DFT results

formula & space group & case & method & result \\
\hline
FeMn5Ni4 & P4/m & - & EV93 & density of states within about 0.4 eV of the Fermi level 0.679 states/eV per atom; spin polarisation near the Fermi level -31.23 %; largest spin moment on one atom 3.595 μB \\
Co2FeSb2Sc & Pmn21 & - & r²SCAN & density of states within about 0.4 eV of the Fermi level 0.457 states/eV per atom; spin polarisation near the Fermi level 42.35 %; largest spin moment on one atom 3.087 μB \\
ordered Hf1.5Zr0.5Se3 & R-3 & - & GGA-PBEsol & density of states within about 0.4 eV of the Fermi level 0.449 states/eV per atom; energy of mixing from Hf2Se3 and Zr2Se3 in the R-3 structure 1.981 meV/atom \\
Ti4MoRh11 & Ama2 & far pair & LAK & density of states within about 0.4 eV of the Fermi level 0.778 states/eV per atom \\
Au2Si2Y & I4/mmm & Sn(Si) defect, 1 in 10 & LAK & density of states within about 0.4 eV of the Fermi level 0.227 states/eV per atom \\
HfNbTa & P3m1 & - & GGA-PBEsol & density of states within about 0.4 eV of the Fermi level 1.293 states/eV per atom \\
Al15GaHf4Ti4 & Imm2 & close pair & HSE & density of states within about 0.4 eV of the Fermi level 0.248 states/eV per atom \\
beta-Hg & I4/mmm & neutral He interstitial, 32-atom cell & GGA-PBEsol & density of states within about 0.4 eV of the Fermi level 0.242 states/eV per atom \\
AuSr4Zn3 & Pmm2 & Ni(Au) defect, 1 in 4 & HSE03 & density of states within about 0.4 eV of the Fermi level 0.687 states/eV per atom \\
Pd3Ti2 & C2/m & In(Ti) defect, 1 in 12 & HSE & density of states within about 0.4 eV of the Fermi level 0.480 states/eV per atom \\
In3Pd13 & Amm2 & V(Pd)^0 defect (site 2 of 7), 32-atom cell & GAM & density of states within about 0.4 eV of the Fermi level 0.791 states/eV per atom \\
AsPd5Zr & P4/mmm & Zr(i)^0 defect, 28-atom cell & r²SCAN+rVV10 & density of states within about 0.4 eV of the Fermi level 0.461 states/eV per atom \\
AlLa3O & Cmcm & Zr(La) defect (15-fold site), 1 in 18 & AM05 & density of states within about 0.4 eV of the Fermi level 0.867 states/eV per atom \\
RhAl3 & Pnma & - & optPBE-vdW & density of states within about 0.4 eV of the Fermi level 0.324 states/eV per atom \\
BI12Zr6 & R-3 & - & HISS & density of states within about 0.4 eV of the Fermi level 0.148 states/eV per atom \\
MoNb10 & C2/m & O(i)^0 defect, 33-atom cell & MS0 & density of states within about 0.4 eV of the Fermi level 1.075 states/eV per atom \\